Computed values

BePbSb$_2$ (space group I$\bar{4}$2d, No. 122) / SCAN / electronic density of states near the Fermi level (within about 0.4 eV): 0.154 states/eV per atom
LaCo$_2$BGe (space group I4mm, No. 107) / hybrid DFT (HSE06) / electronic density of states near the Fermi level (within about 0.4 eV): 0.365 states/eV per atom
Pt$_3$Se$_8$ (space group R$\bar{3}$, No. 148) / GFN1-xTB (tight binding) / electronic density of states near the Fermi level (within about 0.4 eV): 0.413 states/eV per atom
VMn$_2$Zn (space group P4/mmm, No. 123) / DFT (r2SCAN) (remark: doubtful) / electronic density of states near the Fermi level (within about 0.4 eV): 0.460 states/eV per atom / near-E$_F$ spin polarization: -0.50 % / largest local magnetic moment (spin contribution): 3.488 μ_B
InAl$_2$N$_2$P (space group Cm, No. 8) / MS1 / electronic density of states near the Fermi level (within about 0.4 eV): 0.057 states/eV per atom
Ti7TaC4 (space group R3m) / optB88-vdW / electronic density of states near the Fermi level (within about 0.4 eV): 0.615 states/eV per atom
LiCa2Mg3Au6 (space group Cmmm) / OFR2 / electronic density of states near the Fermi level (within about 0.4 eV): 0.337 states/eV per atom
TaNbPt2Pd8 (space group C2/m) / DFT (LDA) / electronic density of states near the Fermi level (within about 0.4 eV): 0.677 states/eV per atom
W$_2$NbCN$_2$ (space group Imm2, No. 44) / hybrid DFT (HSE06) / electronic density of states near the Fermi level (within about 0.4 eV): 0.241 states/eV per atom
SrRuFeGe2 (space group F222) / DFT-PBEsol / electronic density of states near the Fermi level (within about 0.4 eV): 0.750 states/eV per atom / near-E$_F$ spin polarization: -45.40 % / largest local magnetic moment (spin contribution): 1.684 μ_B
Y$_3$Zr$_2$TiN$_6$ (space group C2/m, No. 12) / WC / electronic density of states near the Fermi level (within about 0.4 eV): 0.296 states/eV per atom
MoRuRhSi (space group I4/mmm, No. 139) / DFT (LDA) / electronic density of states near the Fermi level (within about 0.4 eV): 0.439 states/eV per atom
ScCu$_2$Si$_2$ (space group Fmmm, No. 69) / DFT (LDA) / electronic density of states near the Fermi level (within about 0.4 eV): 0.254 states/eV per atom
La$_3$Bi$_6$SbAs$_2$ (space group C2/m, No. 12), biaxial ε$_∥$ = +1%, (010) plane / DFT-PBEsol / electronic density of states near the Fermi level (within about 0.4 eV): 0.559 states/eV per atom / E(ε) − E(0): 2.000 meV atom⁻¹ / average in-plane stress (tensile positive): 1.145 GPa
CaInBi$_2$ (space group C2/m, No. 12) / hybrid DFT (HSE06) / electronic density of states near the Fermi level (within about 0.4 eV): 0.391 states/eV per atom
Sr$_2$Mg$_2$Au$_2$Si$_3$Ge (space group C2, No. 5) / DFT-PBEsol / electronic density of states near the Fermi level (within about 0.4 eV): 0.236 states/eV per atom / G$_{VRH}$: 46.73 GPa / VRH Young's modulus: 115.3 GPa / maximum phonon frequency at Γ (simulation cell): 407.4 cm-1 / mixing enthalpy with respect to I$\bar{4}$m2 SrMgAuSi$_2$ and I$\bar{4}$m2 SrMgAuGe$_2$: -0.750 meV atom⁻¹ / Poisson's ratio ν$_H$ in the Hill approximation: 0.234
Rh$_4$Cu (space group I4/m, No. 87) / DFT (LDA) / electronic density of states near the Fermi level (within about 0.4 eV): 1.227 states/eV per atom
SrPtSb-type BaPtAs / hybrid DFT (HSE06) / electronic density of states near the Fermi level (within about 0.4 eV): 0.524 states/eV per atom / maximum phonon frequency at Γ (simulation cell): 206.8 cm-1
Gd$_2$CoIr$_5$Pt$_4$ (space group Immm, No. 71) / DFT-PBEsol / electronic density of states near the Fermi level (within about 0.4 eV): 0.913 states/eV per atom / near-E$_F$ spin polarization: -15.81 % / G$_{VRH}$: 95.19 GPa / VRH Young's modulus: 250.5 GPa / maximum phonon frequency at Γ (simulation cell): 265.2 cm-1 / largest local magnetic moment (spin contribution): 6.939 μ_B
B$_7$P$_2$N$_3$Sb$_2$ (space group R3m, No. 160) / hybrid DFT (HSE06) / electronic density of states near the Fermi level (within about 0.4 eV): 0.093 states/eV per atom
Ta$_2$Nb$_3$HfC$_6$ (space group P3m1, No. 156) / SCAN / electronic density of states near the Fermi level (within about 0.4 eV): 0.309 states/eV per atom
Ta$_3$AlC$_2$ MAX phase, external pressure of 4 GPa / TM / electronic density of states near the Fermi level (within about 0.4 eV): 0.174 states/eV per atom
Sr3Ca3Pt3Ag2Au (space group C2) / DFT (LDA) / electronic density of states near the Fermi level (within about 0.4 eV): 0.412 states/eV per atom
Ti$_4$NbS$_5$Se$_5$ (space group P3m1, No. 156) / DFT (LDA) / electronic density of states near the Fermi level (within about 0.4 eV): 0.411 states/eV per atom